First-principles data

Crystal; Symmetry; System; Method; ΔEf [eV]
Bi4S3Te3; P-1; neutral Bi vacancy (site 1 of 2), 30-atom cell, from the pure elements; MACE-MPA-0+D3(BJ) (machine-learned potential); 1.97
TaW6Mo; R-3m; neutral missing molybdenum atom, vs. pure elements, 32 atoms/cell; r²SCAN; 4.25